First-principles data

Calculations on SnSi$_{2}$ (tin silicide) (P6/mmm) with DFT-PBE (remark: doubtful: it includes the strain energy of another functional's geometry) yield a relative energy vs. the I41/amd polymorph of 150.6 meV atom⁻¹.
Calculations on H2O (P42nm) with DFT (LDA) (remark: doubtful: it includes the strain energy of another functional's geometry) yield a relative energy vs. the I41/amd polymorph of 4.41 meV atom⁻¹.